First-principles data

CdZnSe2 (P-4m2) | r²SCAN+rVV10 | average self-force constant of Cd 97 N/m | average self-force constant of Zn 93 N/m | average self-force constant of Se 130 N/m